| compound | symmetry | system | method | result |
|---|---|---|---|---|
| ZnCoCr4O8 | #216 | temp. 600 K | r²SCAN+U | lattice thermal conductivity 20 W/mK; phonon thermal conductivity of the isotopically pure crystal 20 W/mK; phonon thermal conductivity for a grain size of 100 nm 11 W/mK; lattice thermal diffusivity 5.4 mm²/s; volumetric specific heat at constant volume 3.66 MJ/(m³ K); heat-capacity-weighted anharmonic linewidth-to-frequency ratio in percent 1.2 |
| K2HgSnSe4 | I-42m | at 300 K | r²SCAN+rVV10 | 50% quantile of the κ_L-weighted phonon frequency distribution 27 1/cm; 90% quantile of the κ_L-weighted phonon frequency distribution 91 1/cm |
| LiBiPd2O4 | #129 | - | r2SCAN meta-GGA | mean vibrational wavenumber of the Li sublattice 437 1/cm; mean vibrational wavenumber of the Bi sublattice 109 1/cm; mean vibrational wavenumber of the Pd sublattice 196 1/cm; mean vibrational wavenumber of the O sublattice 459 1/cm |
| β-mercury(II) chromate | - | electron transport | r²SCAN + SOC | thermoelectric power at 900 K and a carrier density of 1e+18 cm⁻³ -748 uV/K; thermoelectric power at 900 K and a carrier density of 1e+19 cm⁻³ -550 uV/K; thermoelectric power at 900 K and a carrier density of 1e+20 cm⁻³ -353 uV/K; thermoelectric power at 900 K and a carrier density of 1e+21 cm⁻³ -172 uV/K |